Calculated properties

Q: What does PBEsol give for tantalum at the calcium position in CaCu2O3 (Pmmn, #59) (1/8 substitution)?
A: The energy of substitution is -0.6 eV.

Task: estimate the MACE-MPA-0 (machine-learned potential) result for bismuth at the hafnium position (site 2 of 2) in HfSnO4 (Pmmm, #47) (1/4 substitution).
Answer: energy of substitution 8.1 eV